Calculated properties

1. fluorinated α-Al2O3(0001), with 15.3 bridging F per nm², then modified (O replaced by 2 F: 2.9 per nm²), recoil ejection of AlF from the surface, 1.37 nm² cell, 0 K, initial velocity along the outward normal given to the whole AlF unit, which is anchored by 5 Al-F bonds and whose Al sits 1.35 Å below the top atom: r2SCAN molecular dynamics (remark: not checked against measurements; may be off, as the trajectory didn't conserve energy well) estimated kinetic energy of outward center-of-mass motion of escaped AlF3 for a recoil of 6.767 eV 0.07 eV